DFT results

Formula; Symmetry; Method; Result
LaPdGa5; P4/mmm; r2SCAN; "shear modulus 42.9 GPa; Young's modulus 109 GPa; Poisson ratio 0.27; density 7.10 g/cm³; hydrostatic bulk modulus 78.3 GPa; universal anisotropy index 0.19"
Cs2KCu3P2; R-3m; r2SCAN+rVV10; volume 27.0 Å³/atom